Within r²SCAN+rVV10, the reaction O-H* + Cr(acac)3 → O-Cr(acac)2* + Hacac (first ligand exchange) on α-cristobalite SiO2(101) terminated by 4.9 non-geminal single silanol groups per nm² (lateral cell area of 1.63 nm²) (remark: this method missed its lab check on barriers; the saddle may be that of another motion) is found to have an activation barrier (from the adsorbed state) of 1.31 eV and a reverse barrier (from the adsorbed products) of 1.11 eV.